## orthorhombic NiRhO$_{4}$ [Cmmm, No. 65]
r2SCAN+U results
volume-normalized absorption cross section of a small nanosphere in water (400–700 nm): 26 μm²/μm³
volume-normalized absorption cross section of a small nanosphere in water (700–1350 nm): 8.0 μm²/μm³

## monoclinic Ru$_{2}$Rh$_{4}$Pt$_{3}$ [C2/m, No. 12]
r²SCAN results
Fermi-level density of states: 0.99 per eV per atom

## tetragonal FrLiCdPo$_{2}$ [I$\bar{4}$m2, No. 119]
r2SCAN+rVV10 results
m$_{e}$* (DOS): 0.11 m_e
conduction band effective density of states N$_{c}$ at 300 K: 8.9e+17 per cm³
energy separation to the next conduction band: 1.70 eV
effective hole mass: 1.1 m_e
m$_{h}$* (DOS): 1.5 m_e
VB effective density of states at 300 K: 4.8e+19 per cm³

## monoclinic PdAuTeO$_{6}$ [C2/c, No. 15]
r²SCAN results
electron effective mass at 19° from c*: 0.84 m_e
effective electron mass at 19° to the a direction: 1.1 m_e
effective mass of electrons along the crystallographic b axis: 3.0 m_e

## PdH2S4O14 [P21/c]
r2SCAN+rVV10 results
shear modulus G: 14.0 GPa
elastic modulus (E): 35.4 GPa
ν: 0.27
theoretical density: 3.03 g/cm^3
K: 23.3 GPa
universal elastic anisotropy (A$_{U}$): 1.6

## tetragonal BaAu$_{2}$Sn$_{2}$ [P4/nmm, No. 129]
r²SCAN results
real part of the dielectric constant at a wavelength of 633 nm: -4.7
imaginary part of the dielectric function at 633 nm: 14

## tetragonal Rh$_{3}$PdZn$_{4}$ [I4/mmm, No. 139]
r²SCAN results
formation energy: -0.50 eV atom⁻¹

## MgRuIrSi [F-43m]
r²SCAN results
Ru 4d partial density of states at the Fermi level per eV per Ru atom: 0.57
Ir 5d partial density of states at the Fermi level per eV per Ir atom: 0.29
Si 3p partial density of states at the Fermi level per eV per Si atom: 0.14

## KDP-type ADA
GW (G₀W₀@r2SCAN) results
calculated minimum vertical gap between the valence and conduction bands: 8.03 eV
quasiparticle weight at the valence band maximum: 0.80
quasiparticle renormalization factor Z at the CBM: 0.86
calculated E$_{g}$ (with SOC): 7.90 eV
calculated minimum direct band gap with spin-orbit coupling: 8.02 eV

## monoclinic AgCrO$_{3}$F [C2/m, No. 12]
r2SCAN with spin–orbit coupling results
valence-band spin splitting Δ$_{v}$: 0.00 meV
valence-band spin-splitting coefficient α: 0.00 eV Å
conduction-band spin splitting: 0.00 meV
SOC-induced spin-splitting parameter α (conduction band): 0.00 eV Å

## monoclinic Os$_{2}$O$_{5}$ [C2/c, No. 15]
r²SCAN results
mean Bader charge on osmium atoms: 2.37 e
mean Bader charge on oxygen atoms: -0.95 e

## tetragonal TaRu$_{2}$Zn [P4/mmm, No. 123]
r²SCAN results
average QTAIM atomic volume of Ta: 12.6 Å^3
average QTAIM atomic volume of Ru: 17.0 Å^3
average QTAIM atomic volume of Zn: 11.1 Å^3